Calculated properties

Crystal & Symmetry & System & Method & Remark & Result \\
\hline
ZnCd$_3$Se$_3$Te & Cm & - & r²SCAN+rVV10 & - & harmonic mean of the directional hole effective masses 0.265 m_e \\
Zn$_2$MgRb$_2$Se$_4$ & C2/m & - & DFT-PBEsol & doubtful & harmonic mean of the directional hole effective masses 0.547 m_e \\
BaCa3Zr2Ti2O12 & R3m & - & LAK & - & harmonic mean of the directional hole effective masses 1.484 m_e \\
CdAgCsTe$_2$ & I$\bar{4}$m2 & - & DFT-PBEsol & - & harmonic mean of the directional hole effective masses 0.354 m_e; G$_{Hill}$ 6.76 GPa; polycrystalline Young's modulus (Hill) 18.53 GPa; elastic stiffness c11 53.19 GPa; elastic stiffness c12 10.17 GPa \\
SnGe$_3$Se$_8$ & C2 & - & DFT (LDA) & - & harmonic mean of the directional hole effective masses 0.461 m_e \\
AlGa$_3$SeTe$_5$ & Cm & - & DFT (LDA) & doubtful: the gap is so narrow that the bands may be inverted & harmonic mean of the directional hole effective masses 0.621 m_e \\
YScInN3 & P4/nmm & - & DFT (LDA) & - & harmonic mean of the directional hole effective masses 0.375 m_e \\
InSn$_2$SbTe$_5$ & Cmc2$_1$ & - & r²SCAN+rVV10 & - & harmonic mean of the directional hole effective masses 0.336 m_e \\
InTlZn$_3$Se$_6$ & R3 & - & DFT-PBEsol & - & harmonic mean of the directional hole effective masses 0.154 m_e; G$_{Hill}$ 20.61 GPa; polycrystalline Young's modulus (Hill) 53.23 GPa; elastic stiffness c11 75.91 GPa; elastic stiffness c12 33.71 GPa; elastic stiffness c13 19.79 GPa \\
BiTaLi$_6$O$_8$ & Fmm2 & - & DFT (r2SCAN) & doubtful & harmonic mean of the directional hole effective masses 2.642 m_e \\
tungsten dichloride dioxide & Cc & sheet, thickness of 2 layers & DFT (r2SCAN) & doubtful & harmonic mean of the directional hole effective masses 2.263 m_e \\
Cd$_2$Ag$_3$CuGe$_2$S$_2$Te$_6$ & P1 & - & DFT (r2SCAN) & doubtful: the gap is so narrow that the bands may be inverted & harmonic mean of the directional hole effective masses 0.252 m_e \\